Computed values

IPZn2, point defect V_I^{×} in a sheet, 36-atom host supercell, chemical potentials taken from the elemental phases by PET-OMat-S (machine-learned potential) => formation energy 2.50 eV
CsO6Os2 (space group Fd-3m, no. 227), point defect V_Cs^{×}, 36-atom host supercell, chemical potentials taken from the elemental phases by DFT (PBEsol) => formation energy 3.66 eV
CNTaTi (space group R3m, no. 160), point defect V_N^{×}, 28-atom host supercell, chemical potentials taken from the elemental phases by r2SCAN meta-GGA => formation energy 2.41 eV
Ta2N (space group P-31m), neutral Ta interstitial, 27-atom cell, N-rich by PET-MAD-S 1.6 (machine-learned potential) (remark: doubtful) => formation energy 9.90 eV
AlSb, neutral Al vacancy in a sheet, 36-atom cell, Al-rich by DFT (PBEsol) (remark: doubtful: a reported test of magnetic order or of stability may not show what is said of it) => formation energy 0.01 eV
SnSi5N8 (space group Pm), neutral N vacancy (site 4 of 8), 28-atom cell, from the pure elements by r2SCAN meta-GGA => formation energy 3.29 eV
WTaS4 (space group P-3m1), neutral Ta vacancy, 48-atom cell, from the pure elements by PBE+D3(BJ) => formation energy 5.57 eV
AlTaN2O (space group Cc), neutral O interstitial, 40-atom cell, from the pure elements by SevenNet-0 (machine-learned potential) => formation energy 0.13 eV
CHfNZr (space group R3m, no. 160), point defect Zr_Hf^{×}, 28-atom host supercell, chemical potentials taken from the elemental phases by MACE-MPA-0 (machine-learned potential) => formation energy 0.23 eV
InN7Sc6 (space group C2/m, no. 12), point defect In_Sc^{×} (site 3 of 3), 28-atom host supercell, chemical potentials taken from the elemental phases by SevenNet-l3i5 (machine-learned potential) => formation energy 4.68 eV
β-cobalt aluminide, point defect Al_Co^{×}, 32-atom host supercell, Al-rich regime by SevenNet-0 (machine-learned potential) => formation energy -0.03 eV
GaInTe2 (space group P4/mmm, no. 123), point defect V_Ga^{×}, 32-atom host supercell, chemical potentials taken from the elemental phases by DFT (PBEsol) (remark: doubtful: it includes the strain energy of another functional's geometry) => formation energy 0.67 eV